Formula & Theory & Remark & Result \\
\hline
bond scission of adsorbed BH$_3$ that gives BH$_2$* and H* on molybdenum (111) & RPBE//rev-vdW-DF2 & - & forward activation barrier from the adsorbed reactant 0.27 eV; E$_{TS}$ − E(gas-phase reactant) -2.02 eV \\
surface dissociation step CH$_3$NH* + * → CH$_3$N* + H* on Al/Sc-terminated Al$_3$Sc(111) & optB88-vdW//rev-vdW-DF2 & the same calculation in rev-vdW-DF2 missed its lab check & forward activation barrier from the adsorbed reactant 0.82 eV \\
decomposition of surface-bound Si$_2$H$_6$ to 2 surface-bound SiH$_3$ fragments on cobalt/silicon-terminated CoSi(100) & optB88-vdW//rev-vdW-DF2 & the same calculation in rev-vdW-DF2 missed its lab check; it probably has a faster way to split & forward activation barrier from the adsorbed reactant 0.49 eV; E$_{TS}$ − E(gas-phase reactant) -1.56 eV \\
bond scission of adsorbed RhH(PF$_3$)$_2$ that gives Rh(PF$_3$)$_2$* and H* on rhodium (111) & RPBE//rev-vdW-DF2 & a bond is so stretched that an adsorbate may be little more than its pieces; a ligand is bound by another atom than usual; the top lies below the separated reactants or products & forward activation barrier from the adsorbed reactant -0.01 eV \\